{"compound": "TaCr2", "space_group": "Fd-3m", "system": "Cu substituting for Ta, 1 in 8", "method": "r2SCAN meta-GGA", "substitution energy [eV]": 1.7}
{"compound": "Ti3Sn", "space_group": "#221", "system": "Gd dopant on a Ti site, substitution level 1/24", "method": "DFT (PBEsol)", "substitution energy [eV]": 0.5}
{"compound": "Rh6B2Sn3Bi2", "space_group": "P-62m", "system": "Pd substituting for Rh, 1 in 12", "method": "r2SCAN meta-GGA", "substitution energy [eV]": 0.4}
{"compound": "SrGe2O5", "space_group": "#15", "system": "In dopant on a Ge site (6-fold site), substitution level 1/8", "method": "HSE06 hybrid DFT", "remark": "doubtful: it includes the strain energy of another functional's geometry", "substitution energy [eV]": 2.6}